Calculated properties

HfSnO4 (P4/mmm), at 8 GPa
functional: r²SCAN
atomic volume: 10 Å^3/atom

orthorhombic AgThCuS3 (Cmcm, orthorhombic)
functional: r²SCAN
atomic volume: 21 Å^3/atom

trigonal In6GaAlN8 (P3m1, trigonal)
functional: GFN1-xTB (tight binding)
atomic volume: 16 Å^3/atom

orthorhombic CaZrRh2In10 (Pmmm, orthorhombic), -3.6% uniaxial deformation along [001]
functional: PBE
atomic volume: 23 Å^3/atom

rhombohedral InAlO3 (R3m, rhombohedral)
functional: r²SCAN
atomic volume: 10 Å^3/atom

KWO3 (Pm-3m)
functional: r²SCAN
atomic volume: 12 Å^3/atom

orthorhombic ZrWSi4 (F222, orthorhombic)
functional: PBEsol
atomic volume: 15 Å^3/atom

tetragonal Ga2PSb (P4/mmm, tetragonal)
functional: PBE
atomic volume: 21 Å^3/atom

wurtzite aluminum monophosphide (P63mc, hexagonal)
functional: PET-OMat-S+D3(BJ) (machine-learned potential)
atomic volume: 20 Å^3/atom

CsKBr2 (P-3m1), +1.5% biaxial strain in the (0001) plane
functional: PBE
atomic volume: 45 Å^3/atom

orthorhombic NbTi3C4 (Pmmm, orthorhombic), +1.2% biaxial strain parallel to (001)
functional: PBEsol
atomic volume: 10 Å^3/atom

monoclinic TaCu (C2/m, monoclinic), -1% biaxial strain parallel to (010)
functional: MACE-MPA-0 (machine-learned potential)
atomic volume: 15 Å^3/atom